DFT results

[DFT (PBEsol)] C₄Si₃W (Cm, no. 8): cell volume per atom = 11 Å^3/atom
[HSE06 hybrid DFT] Mg3Ga2GeO8 (Cm), neutral O vacancy (site 1 of 8), 28-atom cell, from the pure elements: formation energy = 4.5 eV
[HSEsol] AgPd₂Sn (P4/mmm, no. 123), neutral Pd-on-Sn antisite (PdSn), 32-atom cell: near-Fermi-level density of states (DOS, window half-width ≈ 0.4 eV) = 0.306 states/eV per atom
[HSE12] Ta₇V₆ (R3̄m, no. 166): computed electronic band gap = 0.0 eV
[r2SCAN+D3(BJ)+SOC] Bi3InSb2Te9 (Cm), sheet, 1 layer (remark: doubtful): E_vac − E_VBM = 5.2 eV
[r2SCAN meta-GGA] BaCuSn (P6₃/mmc, no. 194), neutral Sn vacancy defect (VSn), 24-atom cell: average nearest-neighbor outward relaxation at the defect site = 0.265 Å, maximum host-atom displacement Δr_max = 0.265 Å
[r2SCAN meta-GGA] Fe₄IrRu₄ (I4/mmm, no. 139) (remark: doubtful): alloy formation enthalpy from the I4/mmm parent compounds IrRu₈ and IrFe₈ = 73.31 meV/atom
[DFT (PBEsol)] N₂PU₂ (P3̄m1, no. 164), (101̄1) surface plane, 8.7 Å film (remark: doubtful: the average over energy may be far from the value at the Fermi level itself, and can even change the other way): near-Fermi-level density of states (DOS, window half-width ≈ 0.2 eV) = 1.662 states/eV per atom